DFT results

* InGaZnO4 quenched into the amorphous state at 270 K ps⁻¹, O atom (bonded to 3 In and 1 Zn; 3.13 Å from the defect) at an O vacancy (charge 0; the missing O was bonded to 2 In and 1 Ga; nearest metals Ga at 1.1 Å, In at 2.0 Å, In at 3.0 Å, Zn at 3.2 Å and In at 3.6 Å): HSE06 on r2SCAN geometries (remark: such values missed their lab check; a learned potential made the glass; includes a lasting rearrangement of the glass) quadrupole coupling C_Q of ¹⁷O -2.84 MHz
* amorphous SiO2 surface with OH at an areal density of 4.1 nm⁻², C atom (in C3H10N, which has no bond to the surface; bonded to 2 H, N and C) of reacted HNEtMe (turned into C3H10N (with H from the slab, with no bond to the surface)), adsorbate coverage of 0.69 per nm²: r2SCAN ΔSCF on r2SCAN+rVV10 geometries (remark: its lab check passed, but had no case like this; one small patch, and a learned potential made the glass; the surface is metastable, as it has a lower form; other products may be lower) core-level C 1s binding energy (from the vacuum level of the adsorbate-free surface, calibrated to one measured line) 292.08 eV
* Sn solute at the (11-21)[1-100] symmetrical tilt grain boundary in hcp Ru, area per solute atom of 0.84 nm²: DFT-r2SCAN (remark: this method missed its lab check) segregation energy from a substitutional site in bulk Ru (negative if bound) (most stable site) -0.53 eV